Simulation summary

[r2SCAN+rVV10//rev-vdW-DF2] Al(CH3) adlayer on the Al/Cu-terminated (101) surface of θ-CuAl2, surface cell area 1.41 nm² (remark: not checked against measurements; lies above a mixture of thinner and denser layers in rev-vdW-DF2): mean formation energy per adsorbate (2.8 per nm², against Al(s), CH4(g) and H2(g)) = 0.14 eV
[r2SCAN+rVV10//rev-vdW-DF2] layer of adsorbed C5H7O2 on an Ir(100) slab, 1.86 nm² cell, acac: acetylacetonate (remark: not checked against measurements; a forced packing, past saturation): mean formation energy per adsorbate (5.4 per nm², against CH4(g), H2O(g) and H2(g)) = 5.91 eV
[optB88-vdW//rev-vdW-DF2] CH3C overlayer on the Al/Cu-terminated η2-CuAl(001) surface, indexed with b < c < a, surface cell area 1.23 nm² (remark: not checked against measurements; the surface itself rearranges; at best metastable in rev-vdW-DF2): mean formation energy per adsorbate (9.7 per nm², against CH4(g) and H2(g)) = 2.75 eV
[RPBE//rev-vdW-DF2] Rh/Rh(100), surface cell area 1.16 nm² (remark: not checked against measurements; lies above a mixture of thinner and denser layers in rev-vdW-DF2): mean formation energy per adsorbate (3.4 per nm², against Rh(s)) = 0.29 eV, mean formation energy per adsorbate (5.2 per nm², against Rh(s)) = 0.29 eV, mean formation energy per adsorbate (6.9 per nm², against Rh(s)) = 0.17 eV, mean formation energy per adsorbate (8.6 per nm², against Rh(s)) = 0.16 eV, mean formation energy per adsorbate (10.3 per nm², against Rh(s)) = 0.11 eV, mean formation energy per adsorbate (12.0 per nm², against Rh(s)) = 0.07 eV